GGA-PBEsol gives a (100) surface slab of NiPt3 (t ≈ 8 Å, outermost Ni atoms replaced with V) a work function of 5.40 eV. HSE gives the SiTa(001) surface [P213, no. 198] (7.5 Å slab) (remark: doubtful) a work function of 4.03 eV.